{"formula": "D019 Fe3Ga", "case": "spins parallel", "xc": "r²SCAN", "net magnetic moment [μB/atom]": 1.80}
{"formula": "Nb2Ga3", "sg": "Cmcm", "xc": "PBEsol", "volume [Å³/atom]": 16.0}
{"formula": "Zr2InB", "sg": "#166", "xc": "r²SCAN", "density of states within about 0.2 eV of the Fermi level [states/eV per atom]": 0.529, "mean Fermi velocity [10⁵ m/s]": 4.628}
{"formula": "SrCa2YTe4", "sg": "#10", "xc": "r²SCAN", "bulk modulus [GPa]": 44}